Calculations on orthorhombic PdPtGeSi [No. 31] with PET-OMat-S (machine-learned potential) yield a formation energy from the elements of -0.5 eV atom⁻¹.

Calculations on hexagonal TiMo3N4 [No. 187] with PET-OMat-S (machine-learned potential) yield a formation energy from the elements of -0.8 eV atom⁻¹.

Calculations on orthorhombic Hf4CN3 [No. 65] with revTPSS (remark: doubtful: it includes the strain energy of another functional's geometry) yield a formation energy from the elements of -1.7 eV atom⁻¹.

Calculations on hexagonal HfGa [No. 187] with MACE-MPA-0 (machine-learned potential) yield a formation energy from the elements of -0.3 eV atom⁻¹.

Calculations on MoV3O8 [Cm] with vdW-DF-C09 yield a formation energy from the elements of -2.6 eV atom⁻¹.

With GGA-PBEsol, we obtain for trigonal W2Ti2SeTe7 [No. 156] (remark: doubtful: it includes the strain energy of another functional's geometry) a formation energy from the elements of -0.4 eV atom⁻¹.

Calculations on orthorhombic Hf2ZrNbN4 [No. 65] with PET-OMAD-S (machine-learned potential) yield a formation energy from the elements of -1.8 eV atom⁻¹.

Calculations on orthorhombic SiHfSe4 [No. 65] with GGA-PBE yield a formation energy from the elements of -0.6 eV atom⁻¹.

Calculations on AgSO3 [P21/m] with PBE+D3(BJ) yield a formation energy from the elements of -0.6 eV atom⁻¹.

Calculations on trigonal WVMo2Te8 [No. 156] with r²SCAN (remark: doubtful: it includes the strain energy of another functional's geometry) yield a formation energy from the elements of -0.3 eV atom⁻¹.

Calculations on trigonal ScGe2GaS5 [No. 156] with LDA yield a formation energy from the elements of -0.9 eV atom⁻¹.

With PBE+U, we obtain for tetragonal Zn2MnAs2O9 [No. 108] a formation energy from the elements of -1.6 eV atom⁻¹.